Simulation summary

r²SCAN+U gives Ba5La2Cr2O11 [I4/mmm, No. 139] an enthalpy of formation of -3.01 eV/atom.
r2SCAN predicts that Nd2Zn4Sb2As3 [R-3m] has an enthalpy of formation of -0.71 eV/atom.
r2SCAN predicts that SrVTcB6 [Imm2] has an enthalpy of formation of -0.47 eV/atom.
PBE predicts that Sc2Ti3C5 [C2/m, No. 12] has an enthalpy of formation of -0.55 eV/atom.
r2SCAN gives UCr2Si2 [I4/mmm, No. 139] an enthalpy of formation of -0.39 eV/atom.
r2SCAN predicts that Mn2PdAu2 [I4/mmm] has an enthalpy of formation of -0.37 eV/atom.
r²SCAN+rVV10 gives Be7SiB2C2 [P-4m2, No. 115] an enthalpy of formation of -0.12 eV/atom.
r2SCAN gives ordered Mg0.5Hg0.5 [P63/mmc, No. 194] an enthalpy of formation of -0.17 eV/atom. Experiment gives MgHg (Pm-3m) a formation enthalpy of -56.3 kJ/mol (298 K, Knudsen effusion mass spectrometry).
r2SCAN predicts that MoBeB [P-6m2, No. 187] has an enthalpy of formation of -0.41 eV/atom.
r2SCAN predicts that Ca2B6O11 [P4bm, No. 100] has an enthalpy of formation of -2.72 eV/atom. Experiment gives Ca2B6O11 (phase not stated) a formation enthalpy of -1290 kcal/mol (single crystal, 298 K).
r2SCAN predicts that SrAg2O4 [I41/a] has an enthalpy of formation of -1.09 eV/atom.
r2SCAN predicts that LiCuFeF6 [C2, No. 5] has an enthalpy of formation of -2.43 eV/atom.
r2SCAN gives Sc3OsAl5 [P-62m, No. 189] an enthalpy of formation of -0.53 eV/atom.
r²SCAN+U gives MgV4O5 [C2/m, No. 12] an enthalpy of formation of -2.30 eV/atom.
r²SCAN+rVV10 gives Mg2ThBr6 [P3m1, No. 156] an enthalpy of formation of -1.69 eV/atom.
r2SCAN predicts that KBeAs [P4/nmm] has an enthalpy of formation of -0.47 eV/atom.
r²SCANh gives Mg4N2Se [R-3m, No. 166] an enthalpy of formation of -0.89 eV/atom.
r²SCAN+U predicts that Ba2NiCoO6 [C2/m, No. 12] has an enthalpy of formation of -1.92 eV/atom.
r²SCAN+rVV10 gives TlCu2F7 [Imma, No. 74] an enthalpy of formation of -1.87 eV/atom.
r2SCAN gives Cs12Ag6F19 [P-1] an enthalpy of formation of -2.30 eV/atom.
r²SCAN+rVV10 predicts that Ca2Bi4O7I2 [Cm, No. 8] has an enthalpy of formation of -1.67 eV/atom.
r²SCAN+rVV10 gives orthorhombic Bi2SiO5 [Cmc21, No. 36] an enthalpy of formation of -2.05 eV/atom.
r²SCAN+rVV10 predicts that TlAg3Te2 [C2/m, No. 12] has an enthalpy of formation of -0.16 eV/atom.
r2SCAN predicts that KFe2GeAs [I4mm] has an enthalpy of formation of -0.13 eV/atom.